Calculated properties

the tetragonal Li$_{2}$CdSiS$_{4}$(100) surface in I$\bar{4}$ (5.6 Å film) was studied in PET-OMAD-S+D3(BJ) (machine-learned potential), where its γ$_{surf}$ equals 0.7 J/m^2.
Within DFT (PBEsol), the (110) surface of Ti2Pd3 in Cmcm (13.3 Å film) is found to have a γ$_{surf}$ of 2.0 J/m^2.
cubic Y$_{2}$Ni$_{6}$B in Fm$\bar{3}$m was studied in WC (remark: doubtful: the average over energy may be far from the value at the Fermi level itself, and can even change the other way), where its density of states within about 0.2 eV of the Fermi energy equals 0.691 states/eV per atom.
Within PET-MAD-S 1.6 (machine-learned potential), HfZr5GaSb2 in Amm2 is found to have a bulk modulus of 105 GPa.
orthorhombic Y$_{3}$Pd$_{3}$ZnCd$_{2}$ in Amm2 was studied in DFT (r2SCAN), where its density of states within about 0.4 eV of the Fermi energy equals 0.639 states/eV per atom and its mixing enthalpy with respect to P$\bar{6}$2m YPdZn and P$\bar{6}$2m YPdCd equals -3.203 meV per atom.
A neutral Mg vacancy in MgRhPdGa in F-43m (32-atom cell, from the pure elements) was studied in hybrid DFT (HSE06) (remark: doubtful: it includes the strain energy of another functional's geometry), where its formation energy equals 1.7 eV.
Within hybrid DFT (HSE06), orthorhombic Mg$_{2}$YIn$_{3}$ in Cmmm (remark: doubtful: it includes the strain energy of another functional's geometry) is found to have a ΔE$_{f}$ of -0.4 eV per atom.
A Mn dopant on a Cu site in orthorhombic Cu$_{2}$GeSe$_{3}$ in Imm2 (1 in 10) was studied in HISS, where its total spin moment per cell equals 4.547 μB and its maximum atom-resolved spin moment equals 4.529 μB.
monoclinic Ag$_{3}$Al in C2/m was studied in DFT (PBEsol) (remark: doubtful: it relaxed to a cell whose proportions differ from the given one's by over 8%), where its volume per atom equals 16 Å³/atom.
Within r2SCAN+D3(BJ), a two-dimensional structure of monoclinic ordered MoS$_{0.5}$SeTe$_{0.5}$ in Cm (1 layer) is found to have a calculated direct band gap of 1.457 eV.
A Zn dopant on an In site in monoclinic Mg$_{7}$In in C2/m (1 in 4) was studied in MS-B86bl (remark: doubtful: it includes the strain energy of another functional's geometry), where its substitution energy equals 0.5 eV.
The (100) surface of Hg2Zn3S4Se in I-4m2 (7.9 Å film) was studied in DFT (r2SCAN), where its γ$_{surf}$ equals 0.4 J/m^2.